First-principles data

Q: What does DFT-PBEsol give for Fe5S4 [I4/m]?
A: The volume is 12 Å³/atom.

Q: What does DFT-HSE06 give for the tetragonal ordered GaAs0.8Sb0.2 (100) surface [I-4, No. 82] (18.2 Å thick film)?
A: The calculated smallest direct gap is 1.590 eV.

Q: What does DFT-HSE06 give for monoclinic In3Al3P5Sb [Pm, No. 6]?
A: The calculated widest gap near the Fermi level is 0.889 eV and the calculated gap between filled and empty levels is 0.889 eV.

Task: estimate the DFT-PBEsol result for the (001) surface of NbIrB3 [Cmcm] (6.3 Å film).
Answer: surface energy 2.9 J/m2

Q: What does DFT (LDA) give for tetragonal CuAl2Se4 [P-42m, No. 111]?
A: The density of states within about 0.4 eV of the Fermi level is 0.467 states/eV per atom.

Task: estimate the DFT-HSE06 result for a neutral Ca-on-Ir antisite in CaIrCoSi2 [I-4m2] (25-atom cell).
Answer: density of states within about 0.4 eV of the Fermi level 0.313 states/eV per atom

Task: estimate the HSE03 result for a substitutional germanium impurity at the platinum site in L12 Pt3Sn (sublattice concentration 1/24).
Answer: density of states within about 0.4 eV of the Fermi level 0.324 states/eV per atom

Task: estimate the DFT-r2SCAN result for tetragonal TiV3Mo8 [P-4m2, No. 115].
Answer: density of states within about 0.4 eV of the Fermi level 0.930 states/eV per atom, spin polarisation near the Fermi level 31.21 % and largest spin moment on one atom 1.262 μB

Q: What does HISS give for the tetragonal Tl2HgGeTe4 (100) surface [I-42m, No. 121] (4.2 Å thick film)?
A: The calculated band gap is 1.3 eV.

Q: What does DFT-PBEsol give for the tetragonal BaMnIrAs2 (100) surface [I-4m2, No. 119] (3.9 Å thick film) (remark: not the ground state)?
A: The net moment is 0.7 μB/atom.

Task: estimate the DFT-r2SCAN result for the rhombohedral Sc5C (11-20) surface [R-3m, No. 166] (9.8 Å thick film).
Answer: density of states within about 0.2 eV of the Fermi level 1.230 states/eV per atom

Q: What does DFT-HSE06 give for the tetragonal IrCuO4 (110) surface [I41md, No. 109] (8.8 Å thick film) (remark: doubtful: it includes the strain energy of another functional's geometry)?
A: The surface energy is 1.0 J/m2.

Task: estimate the DFT-r2SCAN result for tetragonal Ti5MoRu4 [P4/mmm, No. 123].
Answer: energy of formation -0.7 eV/atom

Task: estimate the DFT (LDA) result for Mg5Zn [P4/mmm].
Answer: density of states within about 0.4 eV of the Fermi level 0.403 states/eV per atom

Q: What does DFT-PBEsol give for Lu substituting for Sc in ScSi2 [C2/c] (1 in 16)?
A: The substitution energy is 0.2 eV.

Task: estimate the HSE06+D3 result for a sheet of tetragonal CaFAt [P4/nmm, No. 129] (3L).
Answer: calculated smallest direct gap 4.234 eV

Q: What does DFT-PBEsol give for monoclinic CaMg5Al2 [C2/m, No. 12]?
A: The volume is 23 Å³/atom.

Task: estimate the HSEsol result for a substitutional palladium impurity at the silicon site in A15 Nb3Si [Pm-3n, No. 223] (sublattice concentration 1/8).
Answer: density of states within about 0.4 eV of the Fermi level 0.781 states/eV per atom

Task: estimate the SevenNet-0 (machine-learned potential) result for tetragonal TiNb2Mo2Co [I4/mmm, No. 139].
Answer: highest zone-centre vibration of the computed cell 218.1 cm⁻¹ and energy of mixing from Ti3Mo2Co and Nb3Mo2Co in the P4/mmm structure -2.627 meV/atom

Q: What does DFT-PBEsol give for the tetragonal Ba3Mg2 (110) surface [P4/mmm, No. 123] (9.1 Å thick film)?
A: The work function is 2.6 eV.

Task: estimate the DFT-PBEsol result for the trigonal SrGaSiH (11-20) surface [P3m1, No. 156] (6.2 Å thick film).
Answer: surface energy 1.0 J/m2

Q: What does DFT-HSE06 give for Sb substituting for Bi in Ti6PdBi [Pm-3] (1 in 4)?
A: The substitution energy is -1.2 eV.

Q: What does DFT-r2SCAN give for cubic BaInO3 [Pm-3m, No. 221]?
A: The lattice constant a is 4.218 Å.

Task: estimate the DFT-PBEsol result for a neutral bismuth vacancy in monoclinic Ti4CuBi2 [C2/c, No. 15] (simulation box of 28 atoms).
Answer: density of states within about 0.4 eV of the Fermi level 1.353 states/eV per atom

Task: estimate the DFT-r2SCAN result for the hexagonal SrCuBi (11-20) surface [P-6m2, No. 187] (13.6 Å thick film).
Answer: electron affinity 3.4 eV

Task: estimate the SevenNet-l3i5 (machine-learned potential) result for rhombohedral MgNi6Ga8 [R-3, No. 148].
Answer: volume 14 Å³/atom

Q: What does DFT-HSE06 give for the tetragonal Ta2NbW5 (100) surface [I4/mmm, No. 139] (9.0 Å thick film)?
A: The calculated band gap is 0.0 eV.

Q: What does DFT-HSE06 give for the orthorhombic SrMgGe (001) surface [Pnma, No. 62] (4.2 Å thick film)?
A: The calculated smallest direct gap is 0.666 eV.

Task: estimate the DFT-r2SCAN result for the (010) face of monoclinic NiWO4 (nickel tungsten oxide) [P21/c, No. 14] (7.0 Å thick film).
Answer: surface energy 0.9 J/m2

Task: estimate the DFT-HSE06 result for the orthorhombic ordered Sn0.25Ge0.75 (001) surface [Cmcm, No. 63] (hydrogen-terminated film, 4.2 Å thick).
Answer: calculated band gap 2.3 eV

Q: What does DFT-r2SCAN give for the tetragonal LaPd5Ag2 (100) surface [I4/mmm, No. 139] (6.2 Å thick film)?
A: The surface energy is 1.3 J/m2.

Q: What does DFT-PBEsol give for the (311) face of cubic CaF2 (calcium difluoride) [Fm-3m, No. 225] (8.2 Å thick film)?
A: The surface energy is 1.0 J/m2.
Experimentally, CaF2 (Fm-3m) has a surface energy of 0.45 J/m² (298 K).